gas-phase reaction Fe(iPr-amd)2 + NH3 → Fe(NH2)(iPr-amd) + HiPr-amd, iPr-amd: N,N'-diisopropylacetamidinato | ωB97M-V//PBE0-D3(BJ) (remark: not checked against measurements) | Gibbs energy of reaction at 700 K and 1 bar: 28 kJ/mol
gas-phase reaction MoO2(acac)2 + H2 → MoO2H(acac) + Hacac, acac: acetylacetonato | ωB97M-V//PBE0-D3(BJ) (remark: not checked against measurements) | Gibbs energy of reaction at 700 K and 1 bar: 44 kJ/mol